Task: estimate the BEEF-vdW on rescaled rev-vdW-DF2 geometries result for outward diffusion of F at the Sc-terminated ScSi(010) surface (axes c < a < b, the most weakly bound atom of an adsorbed layer of 10.3 F atoms/nm² (6 per cell), with the others left on the surface, from its most stable site up to 2.15 Å deep to that on the surface) (remark: not checked against measurements; metastable, as a structure with another adatom moved lies lower; the saddle leads to a state with another adatom moved; not the effective barrier, as the route passes a lower minimum that would trap the atom).
Answer: energy of the saddle point relative to the starting site, without zero-point energy 0.03 eV

Task: estimate the rev-vdW-DF2 result for inward diffusion of F at the Al-terminated Al3Ti(110) surface (the most weakly bound atom of an adsorbed layer of 5.7 F atoms/nm² (4 per cell), with the others left on the surface, from its most stable site up to 2.15 Å deep to that 2.15 to 5 Å deep) (remark: not checked against measurements; not the effective barrier, as the route passes a lower minimum that would trap the atom).
Answer: energy of the saddle point relative to the starting site, without zero-point energy 0.83 eV

Q: What does RPBE on rescaled rev-vdW-DF2 geometries give for fluorine diffusion toward the stepped Rh(211) surface from below (1.4 F atoms/nm², from the lowest-energy site at a depth of 2.15–4.3 Å to the lowest-energy site within 2.15 Å below the surface) (remark: not checked against measurements; metastable, as a structure with a displaced host atom lies lower; the saddle leads to a state with a displaced host atom; not the effective barrier, as the route passes a lower minimum that would trap the atom)?
A: The energy of the saddle point relative to the starting site, without zero-point energy is 0.12 eV.

Task: estimate the rev-vdW-DF2 result for outward diffusion of O at the Al-terminated γ-TiAl(110) surface (indices of the four-atom cell, the most weakly bound atom of an adsorbed layer of 4.4 O atoms/nm² (3 per cell), with the others left on the surface, from its most stable site 2.15 to 5 Å deep to that up to 2.15 Å deep) (remark: not checked against measurements; the shallow and deep sites lie at nearly one depth; not the effective barrier, as the route passes a lower minimum that would trap the atom).
Answer: energy of the saddle point relative to the starting site, without zero-point energy 0.97 eV

Task: estimate the RPBE on rescaled rev-vdW-DF2 geometries result for out-diffusion of fluorine at the (110) face of tungsten (1.8 F atoms/nm², from the lowest-energy site at a depth of 2.15–4.3 Å to the lowest-energy site within 2.15 Å below the surface) (remark: not checked against measurements; not the effective barrier, as the route passes a lower minimum that would trap the atom).
Answer: energy of the saddle point relative to the starting site, without zero-point energy 0.93 eV